{"compound": "Be2HgZn3S6", "space_group": "C2", "method": "PET-MAD-S 1.6+D3(BJ) (machine-learned potential)", "bulk modulus [GPa]": 79}
{"compound": "TiCoNiGa", "space_group": "F-43m", "method": "PBEsol", "bulk modulus [GPa]": 195}